DFT results

We ran r2SCAN meta-GGA on CaCu2O4 [I41/a] (remark: doubtful: two programs disagree under PBEsol) and found that its theoretical largest gap near E_F is 0.893 eV and its theoretical energy gap between occupied and unoccupied states is 0.893 eV.